DFT results

Formula, Space group, Method, Result
FrBi(CO3)2, "C2/c, monoclinic", r2SCAN, mh at 5° to [001] 7.0 m_e; hole effective mass at 5° from the normal to the bc plane 11 m_e; hole mass along the b-axis 36 m_e
KCuRhF6, Imma, r2SCAN, "m*h,∥c 3.9 m_e; hole mass along the b-axis 5.8 m_e; m*h,a 8.0 m_e"
C8H10Li4O13, "C222_1, orthorhombic", r2SCAN+rVV10, "m*h,a 4.6 m_e; hole mass along the b-axis 31 m_e"
C11H15NO7S2V, P-1, r2SCAN+rVV10, "m*h,a 13 m_e"
NpSe2S, "P2_1/m, monoclinic", r2SCAN+rVV10, "hole mass along the b-axis 0.24 m_e; m*h,a 0.28 m_e"
Na2Fe(AsO4)(CO3), "P2_1/m, monoclinic", r2SCAN+U, hole effective mass at 7° from the normal to the bc plane 20 m_e
Sm3CuGeS7, "P6_3, hexagonal", r2SCAN, "in-plane (ab) hole effective mass 1.0 m_e; m*h,∥c 4.5 m_e"
RbNa2BiCl6, "R3, rhombohedral", r2SCAN+rVV10, "in-plane (ab) hole effective mass 8.8 m_e; m*h,∥c 10 m_e"
SrSb2S4, P21/c, r2SCAN+rVV10, hole effective mass mh* at 4° from [100] 1.1 m_e; hole mass along the b-axis 2.1 m_e; m* of holes at 4° from the normal to (001) 11 m_e
HgAl4O7, C2/c, r2SCAN, "m*h,∥c 0.77 m_e"
Zn7(SO4)2(OH)10, "P-1, triclinic", r2SCAN, "effective mass of holes in the [01−1] direction 1.1 m_e; m*h,a 33 m_e"
Cs2ZrGe2O7, "C2/c, monoclinic", r2SCAN, hole effective mass mh* at 3° from [100] 2.1 m_e; hole mass along the b-axis 4.8 m_e; m* of holes at 3° from the normal to (001) 15 m_e
Ag2MnGeSe4, "Pmn2_1, orthorhombic", r2SCAN+rVV10, "m*h,a 0.38 m_e; m*h,∥c 2.6 m_e; hole mass along the b-axis 3.4 m_e"
IrSiSe, "P2_1/c, monoclinic", r2SCAN, hole mass along the b-axis 0.30 m_e; mh at 8° to [001] 0.31 m_e; hole effective mass at 8° from the normal to the bc plane 1.6 m_e
AgBiSnSe3, "P2_1/m, monoclinic", r2SCAN+rVV10, hole mass along the b-axis 0.20 m_e; mh* at 18° from [10−1] 0.90 m_e; mh* at 13° from [101] 2.0 m_e
Ca3Al2As4, "C2/c, monoclinic", r2SCAN, m* of holes at 3° from the normal to (001) 0.18 m_e; hole mass along the b-axis 0.61 m_e; hole effective mass mh* at 3° from [100] 0.82 m_e
Mg4MnO5, "C2/m, monoclinic", r2SCAN+U, m* of holes at 18° from the normal to (001) 2.6 m_e; hole mass along the b-axis 3.2 m_e; hole effective mass mh* at 18° from [100] 12 m_e
AcNF, "C2/m, monoclinic", r2SCAN, "m*h,a 0.68 m_e; hole mass along the b-axis 0.87 m_e; hole effective mass perpendicular to the ab plane 40 m_e"
RbTlCaCl6, "P312, trigonal", r2SCAN+rVV10, "in-plane (ab) hole effective mass 13 m_e; m*h,∥c 18 m_e"
KMgVO4, "R-3, rhombohedral", r2SCAN, "in-plane (ab) hole effective mass 9.9 m_e; m*h,∥c 16 m_e"
Cs3Nb5O14, "P31m, trigonal", r2SCAN, in-plane (ab) hole effective mass 5.3 m_e
Th(SO4)(OH)2, "Pnma, orthorhombic", r2SCAN, "hole mass along the b-axis 1.7 m_e; m*h,∥c 7.5 m_e; m*h,a 45 m_e"
alpha-Dy2S3, -, r2SCAN, "m*h,∥c 0.45 m_e; m*h,a 0.87 m_e; hole mass along the b-axis 1.8 m_e"
Ba5Bi5O13, C2, r2SCAN, mh at 7° to [001] 0.31 m_e; hole mass along the b-axis 0.74 m_e; hole effective mass at 7° from the normal to the bc plane 0.94 m_e
Ba2YAlO5, "P2_1/c, monoclinic", r2SCAN, hole mass along the b-axis 2.5 m_e; mh at 5° to [001] 9.9 m_e; hole effective mass at 5° from the normal to the bc plane 26 m_e
GaAl4Sb5, Imm2, r2SCAN+rVV10, "hole mass along the b-axis 0.32 m_e; m*h,∥c 0.37 m_e; m*h,a 0.41 m_e"
Sr7Mn4O13, "P2_1/c, monoclinic", r2SCAN+U, "m*h,∥c 16 m_e"
C9H11Br2NO2, "P-1, triclinic", r2SCAN+rVV10, mh at 15° to [001] 6.9 m_e; hole effective mass mh* at 8° from [100] 12 m_e
LiAgAt2, "P3m1, trigonal", r2SCAN+rVV10, "in-plane (ab) hole effective mass 0.75 m_e; m*h,∥c 4.7 m_e"
CsKVCl6, "Cm, monoclinic", r2SCAN+U+rVV10, mh at 4° to [001] 2.9 m_e; hole effective mass at 4° from the normal to the bc plane 3.4 m_e; hole mass along the b-axis 3.9 m_e
C4H8N2O, "P2_1/c, monoclinic", r2SCAN+rVV10, hole mass along the b-axis 3.9 m_e; hole effective mass mh* at 10° from [100] 4.2 m_e; m* of holes at 10° from the normal to (001) 10 m_e
Bi2SeS2, R-3m, r2SCAN+rVV10, "in-plane (ab) hole effective mass 0.71 m_e; m*h,∥c 1.8 m_e"